Compound  Space group  Case  Theory  Remark  Result
Hg4SeTe3  R3m  uniaxial strain ε = -0.5% along [0001]  AM05  -  energy relative to the unstrained cell 0.164 meV/atom; uniaxial stress, positive in tension -0.278 GPa
Ta5Nb2Ru7  P4/mmm  +1.5% biaxial strain parallel to (001)  MACE-MPA-0 (machine-learned potential)  -  energy relative to the unstrained cell 6.555 meV/atom; mean in-plane stress, positive in tension 4.041 GPa
CdZnTi2O6  R3  -0.5% biaxial strain parallel to (0001)  MACE-MPA-0 (machine-learned potential)  -  energy relative to the unstrained cell 0.630 meV/atom; mean in-plane stress, positive in tension -1.781 GPa
Be4ReGa  F-43m  +3% [111] uniaxial strain, lateral dimensions fixed  DFT-PBEsol  doubtful  energy relative to the unstrained cell 4.872 meV/atom
Sc2Ni2Sn  P4/mbm  uniaxial strain ε = +0.75% along [001]  PET-OMAD-S (machine-learned potential)  -  energy relative to the unstrained cell 0.214 meV/atom; uniaxial stress, positive in tension 0.544 GPa
cubic Cs3Sb  Fm-3m  +2.4% biaxial strain in the (110) plane  PET-OMAD-S (machine-learned potential)  -  energy relative to the unstrained cell 2.209 meV/atom; mean in-plane stress, positive in tension 0.452 GPa
Ba2OTe  R-3m  -0.75% biaxial strain parallel to (11-20)  SevenNet-0 (machine-learned potential)  -  energy relative to the unstrained cell 0.060 meV/atom; mean in-plane stress, positive in tension -0.070 GPa
GaN  -  +2.4% biaxial strain parallel to (11-20)  GFN1-xTB (tight binding)  -  energy relative to the unstrained cell 8.959 meV/atom; mean in-plane stress, positive in tension 4.463 GPa
W2Re  Fmmm  +1% biaxial strain parallel to (001)  SevenNet-l3i5 (machine-learned potential)  -  energy relative to the unstrained cell 4.962 meV/atom; mean in-plane stress, positive in tension 4.869 GPa
Sn4SiGe3  P3m1  -1.5% biaxial strain parallel to (0001)  GFN1-xTB (tight binding)  -  energy relative to the unstrained cell 3.834 meV/atom; mean in-plane stress, positive in tension -1.452 GPa
TaAl  P4/mmm  uniaxial strain ε = +2% along [001]  rSCAN  -  energy relative to the unstrained cell 3.817 meV/atom; uniaxial stress, positive in tension 3.865 GPa
MgCd4Te5  Imm2  +3.6% biaxial strain parallel to (010)  DFT-PBE  doubtful  energy relative to the unstrained cell 16.20 meV/atom